Computed values

Task: estimate the HSE06 hybrid DFT result for Si on C's site next to a vacancy of C in C in Fd-3m (net spin 1 μB at charge +1 and 2 μB at charge 0) (remark: such values missed their lab check).
Answer: relaxation energy (charge +1, from the geometry of charge 0) 0.07 eV, Huang Rhys factor (charge +1, from the geometry of charge 0) 1.4, effective phonon energy (charge +1, along the +1/0 configuration coordinate) 51 meV, relaxation energy (charge 0, from the geometry of charge +1) 0.08 eV, Huang Rhys factor (charge 0, from the geometry of charge +1) 1.4 and effective phonon energy (charge 0, along the +1/0 configuration coordinate) 59 meV

Q: What does spin-polarized r²SCAN+rVV10 on geometries relaxed without spin give for a shorted capacitor of polar (Pca21) Hf0.5Zr0.5O2 (001) between Ta-ended TaN(111) electrodes (8 cation planes thick, ordered alloy, rock-salt TaN strained to fit the film, abrupt single-domain model, polarization counted from cubic fluorite, with 1/2 N added for each outermost cation at its top interface, at the top electrode) (remark: the same calculation in r2SCAN+rVV10 missed its lab check; an electrode reconstructed; includes any change in the interface's bonding)?
A: The change in the electron barrier on polarization switching (pointing away from the electrode minus toward it) is 0.06 eV.

Q: What does DD-PBE0 give for H at an interstitial site in amorphous In-Sn-Zn oxide (In:Sn:Zn = 4:1:1 at. ratio) (number of atoms: 150, sample index: 2, Fermi level: CBM, reference: ½H$_2$) (remark: a learned potential made the glass; the activation energy is too high, to judge by measurements on In-Ga-Zn oxides)?
A: The lowest formation energy plus long-range migration barrier (charge +1) is -0.12 eV.

Q: What does r2SCAN meta-GGA give for an O atom (bonded to 3 Ga and 1 Zn; 2.70 Å from the defect) at an O vacancy (charge 0; the missing O was bonded to 3 Ga; nearest metals Ga at 1.5 Å, Ga at 1.9 Å, Ga at 2.2 Å, Ga at 3.1 Å and Zn at 3.4 Å) in amorphous Ga-Zn oxide (Ga:Zn = 2:1) (remark: not checked against measurements; a learned potential made the glass; includes a lasting rearrangement of the glass; with the core hole its sign may differ)?
A: The initial-state O 1s binding-energy shift (relative to its element's mean in the defect-free film) is -0.22 eV and the initial-state O 1s binding-energy shift (relative to the same atom without the defect) is -0.34 eV.